{"compound": "ordered In0.5Al0.5BN2", "space_group": "P3m1, No. 156", "method": "DFT (LDA)", "aggregate shear-wave velocity VS [km s⁻¹]": 4.255, "θD from elastic constants [K]": 683.2}
{"compound": "Cd3SbCl3", "space_group": "Pm, No. 6", "method": "DFT (r2SCAN)", "aggregate shear-wave velocity VS [km s⁻¹]": 1.282, "θD from elastic constants [K]": 132.6}
{"compound": "SrB2S4", "space_group": "Cccm", "method": "BEEF-vdW", "aggregate shear-wave velocity VS [km s⁻¹]": 3.015, "θD from elastic constants [K]": 366.8}
{"compound": "Li2YScTe4", "space_group": "Imma", "method": "SevenNet-l3i5 (machine-learned potential)", "aggregate shear-wave velocity VS [km s⁻¹]": 1.757, "θD from elastic constants [K]": 194.0}
{"compound": "ordered Sn0.5Ge0.5Si2N4", "space_group": "I-4, No. 82", "method": "GFN1-xTB (tight binding)", "aggregate shear-wave velocity VS [km s⁻¹]": 4.015, "θD from elastic constants [K]": 597.5}
{"compound": "SrO6Br2", "space_group": "C2/c, No. 15", "system": "at the lattice parameters of BaO6Br2", "method": "DFT (r2SCAN)", "aggregate shear-wave velocity VS [km s⁻¹]": 1.827, "θD from elastic constants [K]": 228.6}
{"compound": "infinite-layer LaNiO2", "method": "DFT (PBEsol)", "aggregate shear-wave velocity VS [km s⁻¹]": 3.180, "θD from elastic constants [K]": 454.2}
{"compound": "Fe3Ni", "space_group": "R-3m", "method": "DFT (PBEsol)", "aggregate shear-wave velocity VS [km s⁻¹]": 3.059, "θD from elastic constants [K]": 458.2}